{"compound": "amorphous HfO2 with 6.7 OH per nm²", "system": "reaction [C2H5O]* + Hf(OtBu)4 → OtBu* + [C2H5O]Hf(OtBu)3 (Hf(OtBu)4 = tetrakis(tert-butoxo)hafnium) at a full inhibitor layer of ethanol (bound by EtOH + OH* → C2H5O* + H2O; 5.9 per nm²), 1.19 nm² cell", "method": "ωB97M-V//r2SCAN+rVV10", "remark": "not checked against measurements; one patch of a glass that a learned potential made; the separated products may be too high", "overall reaction energy, separated reactants to separated products [eV]": 0.56}
{"compound": "Mo((CH3)3CN)2(N(CH3)2)2 adsorbed on Mo(110) precovered with 9.1 H per nm²", "system": "1.75 nm² cell", "method": "rev-vdW-DF2", "minimum Mo(ads)-Mo(surf) bond distance [Å]": 2.66, "minimum bond length from adsorbed-species nitrogen to surface molybdenum [Å]": 1.96, "d(C–C) in the adsorbate [Å]": 1.54, "maximum Mo–N bond distance in the adsorbate [Å]": 2.19, "maximum C–N bond distance in the adsorbate [Å]": 1.49}
{"compound": "clean (001) surface of monoclinic WO3", "system": "ordered monolayer of the thiol C2H6S (R-SH → RS* + H*, R = ethyl, H* on a surface anion), 1.84 molecules per nm², 1 per cell", "method": "r2SCAN+rVV10 on rev-vdW-DF2 geometries", "remark": "this kind of calculation missed its lab check; such changes were mostly too negative; protons moved, so the layer isn't quite the equation's product", "work function change upon coating (vacuum level shift, no band bending) [eV]": -1.33}
{"compound": "polar orthorhombic (Pca21) HfO2 with Ce on 6.25% of the cation sites", "system": "(111) film at +3% biaxial strain, one quasi-random Hf30Ce2O64 cell, uniform polarization reversal through the tetragonal structure", "method": "HSE06 on r2SCAN+rVV10 geometries", "remark": "not checked against measurements; the tetragonal structure is distorted", "switching barrier E_b [meV per formula unit]": 30.6}
{"compound": "GeO2 with an amorphous structure", "system": "reaction Ge-O + H2O → Ge-OH + H-O of one molecule with one Ge-O bond, at one 1.77 Å bond picked for a low transition state and for a low product, with the attacked Ge bonded to 4 O, and the leaving O to 2 Ge at an angle of 114° to the bond", "method": "PBE0-D3(BJ) on r2SCAN+rVV10 geometries", "remark": "barely checked against measurements; a learned potential made the glass; probably about 0.2 eV too low, to judge by coupled cluster on molecules", "transition-state energy relative to the gas-phase molecule and pristine glass [eV]": 0.16, "activation barrier ΔE‡ referenced to the molecule's most stable precursor state at the bond [eV]": 0.59}
{"compound": "polar orthorhombic Hf0.75Zr0.25O2 (space group 29) with cation-site Ba at 3.12% and compensating O vacancies on 1.56% of the O sublattice", "system": "stress-free, one quasi-random Hf23Zr8BaO63 cell, single domain, axis 1 the long one and 3 along the polarization as counted from fluorite", "method": "r2SCAN+rVV10", "remark": "not checked against measurements", "piezoelectric stress coefficient e33 [C m⁻²]": -1.49, "piezoelectric stress coefficient e31 [C m⁻²]": -1.58, "piezoelectric stress coefficient e32 [C m⁻²]": -1.72, "piezoelectric stress coefficient e15 [C m⁻²]": -0.25, "piezoelectric stress coefficient e24 [C m⁻²]": 0.57}
{"compound": "bare NiSi (010) substrate (Pnma axes, b < a, c)", "system": "F atom (bonded to Si of the surface) of reacted BF3 (split into BF2 (on Si) and F (on Si)), coverage 0.89 per nm²", "method": "r2SCAN ΔSCF on r2SCAN+rVV10 geometries", "remark": "its lab check passed, but had no case like this; the thin slab distorts; the surface is metastable, as it has a lower form; other products may be lower", "E_B(F 1s) (E_F = 0, calibrated to one experimental line) [eV]": 685.02}
{"compound": "P21/c HfO2 with 9.38% of the cations replaced by Si", "system": "stress-free, one quasi-random Hf29Si3O64 cell", "method": "HSE06 hybrid DFT", "remark": "not checked against measurements; the monoclinic phase is strongly distorted", "min(a_pc, b_pc, c_pc) [Å]": 5.073, "intermediate edge length of the pseudocubic cell [Å]": 5.081, "longest pseudocubic lattice parameter [Å]": 5.353}
{"compound": "corundum (Al2O3)", "system": "Sb(Al) center, charge -3, spin 1/2, about C1 symmetry", "method": "HSE06 hybrid DFT", "remark": "this charge is never the stable one", "total spin population on the Al atoms [electrons]": 0.13, "total spin population on the O atoms [electrons]": 0.46, "total spin population on the Sb atoms [electrons]": 0.41}
{"compound": "clean Pt(111) surface after uptake of 5.0 Cl atoms/nm²", "system": "reaction HCl(g) → Cl(surface) + 1/2 H2(g), 0.80 nm² cell", "method": "RPBE//r2SCAN+rVV10", "remark": "r2SCAN+rVV10 missed its lab check; r2SCAN+rVV10's magnetism here may be an artefact", "avg. reaction energy, zero to current coverage [eV]": 0.05}
{"compound": "zinc-blende GaAs", "space_group": "F-43m", "system": "Si on Ga's site next to a vacancy of As, net spin 0 μB at charge 0 and 1 μB at charge -1", "method": "DD-r2SCAN", "remark": "the same atoms are lower as another defect", "offset ΔQ of the potential energy curve minima for charge states 0 and -1 [amu^½ Å]": 5.41, "largest atomic displacement between the 0 and -1 charge states [Å]": 0.60}
{"compound": "TiN(100) (clean surface)", "system": "Cl atom (bonded to Ti of the surface) of the adsorbed product of the step HfCl4 → HfCl3* + Cl*, coverage 0.86 per nm²", "method": "r2SCAN ΔSCF on r2SCAN+rVV10 geometries", "remark": "its lab check passed, but had no case like this; the program warned about the relaxation's electronic state; the product may have lower forms", "E_B(Cl 2p3/2) (E_F = 0, calibrated to one experimental line) [eV]": 198.08}